DFT results

compound	space group	observed	functional	calculated band gap [eV]
CaCu2Co2AuGe2O12	Pnnn	-	r2SCAN	0.17
F<sub>3</sub>I	No. 62	-	r2SCAN+rVV10	2.52
CuLi<sub>2</sub>Pt	No. 216	-	r2SCAN	0.00
GeO<sub>4</sub>Ti	No. 13	-	r2SCAN	2.75
monoclinic tridymite (O<sub>2</sub>Si)	No. 9	O2Si (amorphous, fused silica): band gap 9.0 eV (298 K)	PBE0	8.20
AlCaFeGe<sub>2</sub>	No. 156	-	r2SCAN	0.09
Mg11Ni2Mn7Ge10O40	R-3m	-	r2SCANh	2.18
B<sub>2</sub>H<sub>8</sub>Hg<sub>3</sub>Te<sub>2</sub>	No. 1	-	HSE06	3.17
SiTe<sub>3</sub>	No. 33	-	r2SCAN	1.29
BClIn<sub>2</sub>La<sub>6</sub>	No. 225	-	HSEsol	0.00
O<sub>2</sub>ScZn	No. 187	-	r2SCAN	1.20
Fe2TiO4	C2/m	Fe2TiO4 (Fd-3m): band gap 2.12 eV	HSE06	2.38